zinc-blende GaP, arsenic interstitial defect, q = -1 / r2SCAN / d(As–Ga) for the 3rd nearest Ga atom 2.91 Å / k_stretch(As–Ga) for the 3rd nearest Ga 1.5 eV/Å² / As–P distance to the 2nd nearest P atom 3.03 Å / radial As–P force constant kr (2nd closest neighbouring P atom) 1.5 eV/Å²